HSE06 run on ordered Mo0.5W0.5Co2Ni in Cmmm, (010) biaxial strain, ε = -1.2% finished: DOS within ~0.2 eV of EF = 0.513 states/eV per atom, total energy per atom referenced to zero strain = 4.202 meV atom⁻¹, average in-plane stress (tensile positive) = -4.828 GPa
r2SCAN+rVV10 run on Hf2Ni2AlAs in I-42d, +2% strain applied along the [001] axis finished: total energy per atom referenced to zero strain = 4.217 meV atom⁻¹, longitudinal stress in uniaxial tension (+) or compression (−) = 4.025 GPa
PBEsol run on Ga3P2As in Immm finished: DOS within ~0.2 eV of EF = 0.505 states/eV per atom
r²SCAN run on Sb2S3, freestanding sheet, uniaxial ε = +1.6% along the shortest lattice translation finished: valence band maximum below the vacuum level = 5.70 eV